| crystal | case | theory | remark | total electron-impact ionization cross section at 70 eV [Å²] | total electron-impact ionization cross section at 100 eV [Å²] | total electron-impact ionization cross section at 200 eV [Å²] | total electron-impact ionization cross section at 500 eV [Å²] | total electron-impact ionization cross section at 1000 eV [Å²] |
|---|---|---|---|---|---|---|---|---|
| gaseous GeF(OH)2 | name: fluorodihydroxogermanium | binary-encounter-Bethe (BEB) theory on G0W0 levels//ωB97X-D3(BJ) | not checked against measurements | 7.89 | 8.07 | 6.91 | 4.32 | 2.68 |
| gaseous InHCl | name: chlorohydridoindium | binary-encounter-Bethe (BEB) theory on G0W0 levels//ωB97X-D3(BJ) | not checked against measurements | 8.58 | 8.23 | 6.54 | 3.92 | 2.41 |
| gaseous SbH2Me | name: dihydrido(methyl)antimony | binary-encounter-Bethe (BEB) theory on G0W0 levels//ωB97X-D3(BJ) | not checked against measurements | 9.03 | 8.36 | 6.17 | 3.42 | 2.03 |
| gaseous S2 | name: disulfur | binary-encounter-Bethe (BEB) theory on G0W0 levels//ωB97X-D3(BJ) | not checked against measurements | 7.35 | 6.84 | 5.08 | 2.83 | 1.67 |
| gaseous TiFCl2 | name: dichlorofluorotitanium | binary-encounter-Bethe (BEB) theory on G0W0 levels//ωB97X-D3(BJ) | not checked against measurements | 11.1 | 10.9 | 8.87 | 5.33 | 3.27 |
| gaseous Sn(OMe)3 | name: trimethoxotin | binary-encounter-Bethe (BEB) theory on G0W0 levels//ωB97X-D3(BJ) | not checked against measurements | 18.6 | 18.3 | 14.8 | 8.82 | 5.38 |
| gaseous V(SMe)4 | name: tetrakis(methanethiolato)vanadium | binary-encounter-Bethe (BEB) theory on G0W0 levels//ωB97X-D3(BJ) | not checked against measurements | 33.7 | 32.0 | 24.5 | 14.0 | 8.41 |
| gaseous SnFBr2 | name: dibromofluorotin | binary-encounter-Bethe (BEB) theory on G0W0 levels//ωB97X-D3(BJ) | not checked against measurements | 12.9 | 12.2 | 9.43 | 5.42 | 3.26 |